DFT results

1. ScLaSi2O7 in C2: PBEsol average of the 6 shortest interatomic distances from the La site 2.421 Å
2. B20 CoSi, -1% uniaxial strain along [001]: GFN1-xTB (tight binding) strain energy E_s 0.890 meV per atom, σ_uniaxial (tensile > 0) -2.528 GPa
3. HfNb3O8 in Immm: r2SCAN formation enthalpy -3.0 eV atom⁻¹
4. Ti2NbTa2C5 in C2/m, +2.25% biaxial strain in the (100) plane, other dimensions held: SevenNet-0 (machine-learned potential) strain energy E_s 20.82 meV per atom, mean in-plane normal stress in the tension-positive convention 13.08 GPa